formula & symmetry & system & method & remark & isotropic ¹⁷O hyperfine coupling a [MHz] & axial ¹⁷O hyperfine coupling b (A∥ = a + 2b) [MHz] \\
\hline
o-hafnium oxide & #29 & Zr_Hf–C_O pair, charge +1, spin 1/2, on the O site with 4 Hf at a mean 2.18 Å, about C1 symmetry, nucleus: O with 1 C at 1.43 Å, 3 Hf at 2.13 to 2.74 Å and 1 Zr at 2.18 Å, 1.43 Å from the atom with the most spin & r2SCAN on HSE06 geometries & the electron may be partly the host's own; in a test radical the isotropic part was over 25% off the all-electron value & -22.1 & -17.2 \\